Computed values

crystal  symmetry  system  functional  remark  result  experiment
Y₃TaPt₁₂  No. 123  -  LDA  -  density of states N(E) averaged over approximately EF ± 0.4 eV 0.471 states/eV per atom  -
Mn₂GeI₆  No. 162  2D form, 2 ML  HSE06  not the ground state  ionization energy 6.28 eV  -
Ti₂NbSi₆  No. 21  (001)-oriented surface, 13.1 Å thick  r²SCAN  -  average nearest-neighbor distance 2.566 angstrom; separation of the film's two opposite outermost atomic planes 11.01 angstrom; closest atom–atom distance 2.513 angstrom  -
Heusler VNi₂Ga  -  W_{V}, 1-in-8 replacement  HSE06  doubtful: it includes the strain energy of another functional's geometry  substitution energy E_sub 1.12 eV  -
Ca₅MgS₆  No. 12  (010)-oriented surface, 5.9 Å thick  LDA  doubtful: it includes the strain energy of another functional's geometry  E_surf 1.15 J/m2  -
RbAu₂AsS₄  No. 23  (100)-oriented surface, 9.3 Å thick  HSE06  -  calculated lowest direct band-gap energy E_dir 2.195 eV  -
Y₂PdGa₂  No. 12  (010)-oriented surface, 4.3 Å thick  BEEF-vdW  -  work function Φ 3.66 eV  -
FeCo₂Ni₂  No. 160  (11-20)-oriented surface, 6.1 Å thick  PBEsol  -  calculated E_gap 0.00 eV  -
HfZrTiTe₆  No. 156  neutral V_{Hf}, supercell of 36 atoms  SOGGA11  -  density of states N(E) averaged over approximately EF ± 0.4 eV 0.486 states/eV per atom  -
ordered Hf₀.₆Zr₀.₄N  No. 139  -  BEEF-vdW  -  density of states N(E) averaged over approximately EF ± 0.4 eV 0.330 states/eV per atom  -
Cd₆ZnS₇  No. 119  neutral V_{S} (site 3 of 4), 28-atom supercell, referenced to the pure elements  r²SCAN  -  formation energy 2.92 eV  -
SrMg2F6  P-31m  (11-20) surface, 10.5 Å film  HSE12  -  calculated lowest direct band-gap energy E_dir 8.788 eV  -
Al3BN2P2  P3m1  neutral O interstitial, 32-atom cell, from the pure elements  r²SCAN  -  formation energy -2.13 eV  -
Cd₃ZnS₂Te₂  No. 156  (11-20)-oriented surface, 6.4 Å thick  PBEsol+D3(BJ)  -  conduction band minimum below the vacuum level 3.91 eV  -
BaAuAl6  P4/mmm  Ga substituting for Al (5-fold site), 1 in 24  r²SCAN  -  density of states N(E) averaged over approximately EF ± 0.4 eV 0.238 states/eV per atom  -
delta-Pd₂Al₃  -  (11-20)-oriented surface, 6.3 Å thick  r²SCAN  -  E_surf 1.50 J/m2  -
La₂PdGa  No. 123  (110)-oriented surface, 10.3 Å thick  HSE06  -  calculated E_gap 0.00 eV  -
V₂NbTa₂C₅  No. 166  -  rev-vdW-DF2  doubtful: the cells may differ in a second way, such as a distortion that only some of them made, so their differences needn't come from the stated change  density of states N(E) averaged over approximately EF ± 0.4 eV 0.426 states/eV per atom  -
Ca2LaN2  R-3m  (11-20) surface, 7.4 Å film  PBEsol  -  calculated E_gap 0.00 eV  -
HfSe₄  No. 124  -  PBEsol  -  density of states N(E) averaged over approximately EF ± 0.4 eV 0.182 states/eV per atom; Hill shear modulus 33.77 GPa; E_VRH 77.93 GPa; C11 101.8 GPa; C12 18.16 GPa; C13 -0.80 GPa  -
Mg₈Sb₃AsN₂  No. 38  -  PBEsol  -  formation enthalpy -0.54 eV atom⁻¹  -
CoMg₄Zn₄  No. 174  -  PET-OMat-S (machine-learned potential)  -  Hill shear modulus 10.35 GPa; E_VRH 29.03 GPa; highest Γ-point phonon frequency of the simulation cell 294.5 cm^-1; Voigt-Reuss-Hill Poisson ratio ν_VRH 0.403  -
Ac₄O₄Br₃Cl  No. 107  -  PBEsol  -  polycrystalline longitudinal elastic wave velocity vl 3.695 km s⁻¹; polycrystalline transverse sound velocity 2.047 km s⁻¹; θD^el 242.0 K  -
ordered Sc₀.₅Al₀.₅N  No. 6  neutral V_{N} (site 5 of 8), supercell of 32 atoms  HSE06  -  calculated maximum gap around the Fermi energy 2.426 eV; calculated HOMO-LUMO energy gap ΔEHL 0.000 eV  -
Co₂Si  No. 62  -  r²SCAN  -  density of states N(E) averaged over approximately EF ± 0.4 eV 0.665 states/eV per atom; DOS spin polarization near EF -31.51 %; largest local spin magnetic moment μ_spin 1.071 μB  -
Cu₅Al₂Si  No. 139  (100)-oriented surface, 5.6 Å thick  LDA  -  density of states N(E) averaged over approximately EF ± 0.2 eV 0.386 states/eV per atom  -
ZnMnAsO  No. 99  neutral V_{O}, supercell of 32 atoms  r²SCAN  -  net spin magnetization integrated over the cell 0.001 μB; largest local spin magnetic moment μ_spin 3.897 μB  -
AgGaTe₂  No. 160  (11-20)-oriented surface, 4.4 Å thick  rMS-RPBEl  -  calculated E_gap 1.94 eV  bulk AgGaTe2 (chalcopyrite, I-42d): band gap 1.32 eV (direct)
YFBr₂  -  I_{Br} in a sheet, 1-in-18 replacement  r2SCAN+rVV10  -  conduction band minimum below the vacuum level 3.55 eV  -
ZrBi  No. 129  (001)-oriented surface, 18.8 Å thick  LDA  -  calculated E_gap 0.00 eV  -
Mg₂Fe₃P  No. 166  -  PBEsol+DMFT  not the ground state  maximum long-time d-shell magnetic moment in the paramagnetic phase 1.342 μB; maximum equal-time d-shell moment 2.082 μB  -
ZnGeO₃ ilmenite  -  Ni_{Ge}, 1-in-8 replacement  RS-DDH  -  calculated maximum gap around the Fermi energy 4.069 eV; calculated HOMO-LUMO energy gap ΔEHL 4.069 eV  -